Computed values

| Formula | Space group | Case | Theory | Remark | Result |
|---|---|---|---|---|---|
| CrHf2N4Ti | Imma, no. 74 | Imma order with 62% unlike pairs | DFT (PBEsol) | - | atomic volume 10 Å^3/atom |
| CuO8P2Zn2 | P-1, no. 2 | -3.6% biaxial strain in the (100) plane | hybrid DFT (HSE06) | - | a-axis length 4.973 Å; cell length b 5.047 Å; lattice constant c 6.292 Å; theoretical density 4.580 g/cm3; nearest-neighbor distance averaged over all atoms 1.627 Å; smallest first-neighbour distance of oxygen 1.511 Å |
| C7H8N4Te | P21, no. 4 | -3% biaxial strain in the (010) plane | rVV10 | doubtful | directional harmonic mean hole mass ⟨1/mh*⟩⁻¹ 2.799 m_e |
| C15 TaCo2 | Fd-3m | - | r²SCAN+rVV10 | - | DOS within ~0.2 eV of EF 0.777 states/eV per atom; near-EF spin polarization 25.09 %; maximum site-projected spin moment 1.491 Bohr magnetons |